{"compound": "tetragonal Ta2WAl", "space_group": "P4/mmm", "system": "(110) facet, 7.0 Å film", "method": "DFT-r2SCAN", "mean nearest-neighbor separation [Å]": 2.730, "separation of the film's two opposite outermost atomic planes [Å]": 5.279, "smallest interatomic separation [Å]": 2.682}
{"compound": "cubic EuTl3", "space_group": "Pm-3m", "system": "(111) facet, 8.2 Å film", "method": "DFT-PBEsol", "mean nearest-neighbor separation [Å]": 3.318, "separation of the film's two opposite outermost atomic planes [Å]": 5.543, "smallest interatomic separation [Å]": 3.271}
{"compound": "Sc3GeN", "space_group": "P4/mbm", "system": "(101) surface, 3.5 Å film", "method": "DFT-r2SCAN", "mean nearest-neighbor separation [Å]": 2.128, "separation of the film's two opposite outermost atomic planes [Å]": 3.508, "smallest interatomic separation [Å]": 1.934}
{"compound": "triclinic Ca2CrN3", "space_group": "P-1", "system": "(100) facet, 14.1 Å film", "method": "DFT-HSE06", "mean nearest-neighbor separation [Å]": 1.945, "separation of the film's two opposite outermost atomic planes [Å]": 12.88, "smallest interatomic separation [Å]": 1.642}
{"compound": "Cu2HgSiSe2Te2", "space_group": "Fmm2", "system": "(110) surface, 5.9 Å film", "method": "DFT-r2SCAN", "mean nearest-neighbor separation [Å]": 2.417, "separation of the film's two opposite outermost atomic planes [Å]": 5.883, "smallest interatomic separation [Å]": 2.205}
{"compound": "β-bismuth iron oxide", "space_group": "Pnma", "system": "(100) facet, 11.1 Å film", "method": "DFT-HSE06", "remark": "not the ground state", "mean nearest-neighbor separation [Å]": 2.030, "separation of the film's two opposite outermost atomic planes [Å]": 10.37, "smallest interatomic separation [Å]": 1.879}
{"compound": "SrPd5Bi2", "system": "(001) thin film, about 12 Å thick (on the ordered crystal's own axes), with Pb for the outermost Bi", "method": "DFT-PBEsol", "mean nearest-neighbor separation [Å]": 2.753, "geometric thickness (center to center of the outermost atoms) [Å]": 11.15, "distance from a substituted site to the nearest host atom in the film [Å]": 2.706}
{"compound": "tetragonal Ca2Zn3", "space_group": "P4/mbm", "system": "(100) facet, 7.0 Å film", "method": "DFT-r2SCAN", "mean nearest-neighbor separation [Å]": 2.780, "separation of the film's two opposite outermost atomic planes [Å]": 5.854, "smallest interatomic separation [Å]": 2.602}
{"compound": "rhombohedral Ti7Sn4", "space_group": "R-3m", "system": "(10-11) facet, 9.5 Å film", "method": "DFT-r2SCAN", "mean nearest-neighbor separation [Å]": 2.756, "separation of the film's two opposite outermost atomic planes [Å]": 8.049, "smallest interatomic separation [Å]": 2.714}
{"compound": "VCu2", "system": "(101) thin film, about 10 Å thick ({331} on the underlying cubic axes), with Ni for the outermost Cu", "method": "DFT-PBEsol", "mean nearest-neighbor separation [Å]": 2.440, "geometric thickness (center to center of the outermost atoms) [Å]": 8.732, "distance from a substituted site to the nearest host atom in the film [Å]": 2.414}
{"compound": "hexagonal HfMn2", "space_group": "P6_3/mmc", "system": "(10-10) facet, 12.6 Å film", "method": "DFT-PBEsol", "mean nearest-neighbor separation [Å]": 2.506, "separation of the film's two opposite outermost atomic planes [Å]": 11.34, "smallest interatomic separation [Å]": 2.296}
{"compound": "hexagonal Bi3Se3O", "space_group": "P6_3/m", "system": "(0001) facet, 9.0 Å film", "method": "DFT-r2SCAN", "mean nearest-neighbor separation [Å]": 2.509, "separation of the film's two opposite outermost atomic planes [Å]": 5.991, "smallest interatomic separation [Å]": 2.218}
{"compound": "orthorhombic LaCrS3", "space_group": "Pnma", "system": "(010) facet, 5.7 Å film", "method": "DFT-HSE06", "mean nearest-neighbor separation [Å]": 2.403, "separation of the film's two opposite outermost atomic planes [Å]": 5.638, "smallest interatomic separation [Å]": 2.244}
{"compound": "Ti2PtNi2", "system": "(100) thin film, about 10 Å thick (on the ordered crystal's own axes), with Co for the outermost Ni", "method": "DFT-PBEsol", "mean nearest-neighbor separation [Å]": 2.447, "geometric thickness (center to center of the outermost atoms) [Å]": 8.648, "distance from a substituted site to the nearest host atom in the film [Å]": 2.409}
{"compound": "rhombohedral V3Ru2Fe2", "space_group": "R-3m", "system": "(0001) facet, 11.8 Å film", "method": "DFT-r2SCAN", "remark": "doubtful", "mean nearest-neighbor separation [Å]": 2.485, "separation of the film's two opposite outermost atomic planes [Å]": 10.86, "smallest interatomic separation [Å]": 2.369}
{"compound": "WC-type hafnium monosulfide", "system": "(11-20) facet, 6.7 Å film", "method": "DFT-r2SCAN", "mean nearest-neighbor separation [Å]": 2.525, "separation of the film's two opposite outermost atomic planes [Å]": 5.417, "smallest interatomic separation [Å]": 2.494}